First-principles data

- gas-phase oxidative addition RhCp + Si2H6 → Rh(SiH3)2Cp: ωB97M-V//ωB97X-D3(BJ) Eckart tunneling factor at the highest transition state (100 °C, triplet path) 1, Eckart tunneling factor at the highest transition state (200 °C, triplet path) 1, Eckart tunneling factor at the highest transition state (300 °C, triplet path) 1, Eckart tunneling factor at the highest transition state (400 °C, triplet path) 1
- reaction of WCl5 with SiH4 to form W(SiH3)Cl4 and HCl in the gas phase: ωB97M-V//ωB97X-D3(BJ) Eckart tunneling factor at the highest transition state (100 °C) 1.1, Eckart tunneling factor at the highest transition state (200 °C) 1, Eckart tunneling factor at the highest transition state (300 °C) 1, Eckart tunneling factor at the highest transition state (400 °C) 1
- gas-phase ligand exchange Mo(CH2CHCH2)Cp(CO)2 + AlCl3 → MoCpCl(CO)2 + Al(CH2CHCH2)Cl2: ωB97M-V//ωB97X-D3(BJ) Eckart tunneling factor at the highest transition state (100 °C) 1, Eckart tunneling factor at the highest transition state (200 °C) 1, Eckart tunneling factor at the highest transition state (300 °C) 1, Eckart tunneling factor at the highest transition state (400 °C) 1
- the gas-phase protolysis BBr3 + N2H4 → BBr2NHNH2 + HBr: ωB97M-V//ωB97X-D3(BJ) Eckart tunneling factor at the highest transition state (100 °C) 1, Eckart tunneling factor at the highest transition state (200 °C) 1, Eckart tunneling factor at the highest transition state (300 °C) 1, Eckart tunneling factor at the highest transition state (400 °C) 1
- gas-phase formation of Nb(NH2NH)I4 and HI from NbI5 and N2H4 by protonolysis: ωB97M-V//ωB97X-D3(BJ) Eckart tunneling factor at the highest transition state (100 °C) 1, Eckart tunneling factor at the highest transition state (200 °C) 1, Eckart tunneling factor at the highest transition state (300 °C) 1, Eckart tunneling factor at the highest transition state (400 °C) 1
- gas-phase reaction Ru(chd)(CO)2 + Si(OH)2(OSiH3)2 → RuH(OSi(OH)(OSiH3)2)(chd)(CO)2, second reactant: a molecular model of a geminal silanol; surface modeled: silica; chd: 1,3-cyclohexadiene: ωB97M-V//ωB97X-D3(BJ) Eckart tunneling factor at the highest transition state (100 °C) 2.8, Eckart tunneling factor at the highest transition state (200 °C) 1.8, Eckart tunneling factor at the highest transition state (300 °C) 1.5, Eckart tunneling factor at the highest transition state (400 °C) 1.3
- gas-phase reaction Al(CH3)3 + Si(OH)(NH2)3 → Al(OSi(NH2)3)(CH3)2 + CH4, second reactant: a molecular model of a silanol on nitride; surface modeled: silicon nitride: ωB97M-V//ωB97X-D3(BJ) Eckart tunneling factor at the highest transition state (100 °C) 1, Eckart tunneling factor at the highest transition state (200 °C) 1, Eckart tunneling factor at the highest transition state (300 °C) 1, Eckart tunneling factor at the highest transition state (400 °C) 1
- the gas-phase ligand exchange Ga(CH3)3 + SiH2I2 → Ga(CH3)2I + SiH2ICH3: ωB97M-V//ωB97X-D3(BJ) Eckart tunneling factor at the highest transition state (100 °C) 1, Eckart tunneling factor at the highest transition state (200 °C) 1, Eckart tunneling factor at the highest transition state (300 °C) 1, Eckart tunneling factor at the highest transition state (400 °C) 1
- gas-phase formation of RuOClF3 and HF from RuOF4 and HCl by protonolysis: ωB97M-V//ωB97X-D3(BJ) Eckart tunneling factor at the highest transition state (100 °C) 1.2, Eckart tunneling factor at the highest transition state (200 °C) 1.1, Eckart tunneling factor at the highest transition state (300 °C) 1.1, Eckart tunneling factor at the highest transition state (400 °C) 1.1
- gas-phase oxidative insertion of Ir(Me-amd)(CO)2 into NH3 to form IrH(Me-amd)(NH2)(CO)2, Me-amd: N,N'-dimethylacetamidinate: ωB97M-V//ωB97X-D3(BJ) Eckart tunneling factor at the highest transition state (100 °C) 4.4, Eckart tunneling factor at the highest transition state (200 °C) 2.3, Eckart tunneling factor at the highest transition state (300 °C) 1.7, Eckart tunneling factor at the highest transition state (400 °C) 1.5
- gas-phase abstraction Ir(EtCp)(cod) + H → Ir(cyclo[C(CH2CH2)CHCHCHCH])(cod) + H2, cod: 1,5-cyclooctadiene: ωB97M-V//ωB97X-D3(BJ) Eckart tunneling factor at the highest transition state (100 °C) 3.7, Eckart tunneling factor at the highest transition state (200 °C) 2.2, Eckart tunneling factor at the highest transition state (300 °C) 1.7, Eckart tunneling factor at the highest transition state (400 °C) 1.5
- reaction of BCl3 with Si2Cl6 to form BCl2SiCl3 and SiCl4 in the gas phase: ωB97M-V//ωB97X-D3(BJ) Eckart tunneling factor at the highest transition state (100 °C) 1, Eckart tunneling factor at the highest transition state (200 °C) 1, Eckart tunneling factor at the highest transition state (300 °C) 1, Eckart tunneling factor at the highest transition state (400 °C) 1
- oxidative addition MoBr4(g) + NH3(g) → MoH(NH2)Br4(g): ωB97M-V//ωB97X-D3(BJ) Eckart tunneling factor at the highest transition state (100 °C, singlet path) 2.4, Eckart tunneling factor at the highest transition state (200 °C, singlet path) 1.7, Eckart tunneling factor at the highest transition state (300 °C, singlet path) 1.4, Eckart tunneling factor at the highest transition state (400 °C, singlet path) 1.3
- gas-phase ligand exchange Pt(acac)2 + AlH(CH3)2 → PtH(acac) + Al(acac)(CH3)2, acac: acetylacetonate: ωB97M-V//ωB97X-D3(BJ) Eckart tunneling factor at the highest transition state (100 °C) 1, Eckart tunneling factor at the highest transition state (200 °C) 1, Eckart tunneling factor at the highest transition state (300 °C) 1, Eckart tunneling factor at the highest transition state (400 °C) 1
- the gas-phase reaction HfCp2Cl2 + cyclo[NHSiH2NHSiH2] → Hf(cyclo[NSiH2NHSiH2])CpCl2 + CpH, second reactant: a molecular model of a silazane ring of two Si; surface modeled: silicon nitride: ωB97M-V//ωB97X-D3(BJ) Eckart tunneling factor at the highest transition state (100 °C) 2.8, Eckart tunneling factor at the highest transition state (200 °C) 1.8, Eckart tunneling factor at the highest transition state (300 °C) 1.5, Eckart tunneling factor at the highest transition state (400 °C) 1.3
- gas-phase protolysis Si(CH3)3(N(CH3)2) + N2H4 → Si(CH3)3(NHNH2) + HN(CH3)2: ωB97M-V//ωB97X-D3(BJ) Eckart tunneling factor at the highest transition state (100 °C) 2.2, Eckart tunneling factor at the highest transition state (200 °C) 1.6, Eckart tunneling factor at the highest transition state (300 °C) 1.4, Eckart tunneling factor at the highest transition state (400 °C) 1.3
- gas-phase reaction Al(CH3)3 + cyclo[NHSiH2NHSiH2] → Al(NHSiH2NHSiH2CH3)(CH3)2, second reactant: a molecular model of a silazane ring of two Si; surface modeled: silicon nitride: ωB97M-V//ωB97X-D3(BJ) Eckart tunneling factor at the highest transition state (100 °C) 1, Eckart tunneling factor at the highest transition state (200 °C) 1, Eckart tunneling factor at the highest transition state (300 °C) 1, Eckart tunneling factor at the highest transition state (400 °C) 1
- the gas-phase protolysis SiH2Cl2 + HI → SiHCl2I + H2: ωB97M-V//ωB97X-D3(BJ) Eckart tunneling factor at the highest transition state (100 °C) 1.5, Eckart tunneling factor at the highest transition state (200 °C) 1.3, Eckart tunneling factor at the highest transition state (300 °C) 1.2, Eckart tunneling factor at the highest transition state (400 °C) 1.1
- gas-phase reaction Hf(CH3O)3Cp + HOSiH2OSiH2OH → Hf(OSiH2OSiH2OH)(CH3O)2Cp + CH3OH, path: direct proton transfer from the second OH; second reactant: a molecular model of a pair of neighbouring silanols; surface modeled: silica: ωB97M-V//ωB97X-D3(BJ) Eckart tunneling factor at the highest transition state (100 °C) 1, Eckart tunneling factor at the highest transition state (200 °C) 1, Eckart tunneling factor at the highest transition state (300 °C) 1, Eckart tunneling factor at the highest transition state (400 °C) 1
- gas-phase protolysis Pt(CH3)3Cp + HCOOH → Pt(HCOO)(CH3)2Cp + CH4: ωB97M-V//ωB97X-D3(BJ) Eckart tunneling factor at the highest transition state (100 °C) 4.3, Eckart tunneling factor at the highest transition state (200 °C) 2.2, Eckart tunneling factor at the highest transition state (300 °C) 1.7, Eckart tunneling factor at the highest transition state (400 °C) 1.5
- gas-phase oxidative addition Rh(MeCp) + Si2H6 → Rh(MeCp)(SiH3)2: ωB97M-V//ωB97X-D3(BJ) Eckart tunneling factor at the highest transition state (100 °C, triplet path) 1, Eckart tunneling factor at the highest transition state (200 °C, triplet path) 1, Eckart tunneling factor at the highest transition state (300 °C, triplet path) 1, Eckart tunneling factor at the highest transition state (400 °C, triplet path) 1
- vapor-phase conversion of MoO2Br2 and Al(CH3)3 into MoO2(CH3)Br and Al(CH3)2Br by exchange of ligands: ωB97M-V//ωB97X-D3(BJ) Eckart tunneling factor at the highest transition state (100 °C) 1, Eckart tunneling factor at the highest transition state (200 °C) 1, Eckart tunneling factor at the highest transition state (300 °C) 1, Eckart tunneling factor at the highest transition state (400 °C) 1
- gas-phase formation of Zr(CH3O)F3 and HF from ZrF4 and CH3OH by protonolysis: ωB97M-V//ωB97X-D3(BJ) Eckart tunneling factor at the highest transition state (100 °C) 1, Eckart tunneling factor at the highest transition state (200 °C) 1, Eckart tunneling factor at the highest transition state (300 °C) 1, Eckart tunneling factor at the highest transition state (400 °C) 1
- gas-phase addition pathway from MoO2Br2 + HCHO to Mo(HCOO)(OH)Br2: ωB97M-V//ωB97X-D3(BJ) Eckart tunneling factor at the highest transition state (100 °C, singlet path) 23, Eckart tunneling factor at the highest transition state (200 °C, singlet path) 4.3, Eckart tunneling factor at the highest transition state (300 °C, singlet path) 2.4, Eckart tunneling factor at the highest transition state (400 °C, singlet path) 1.9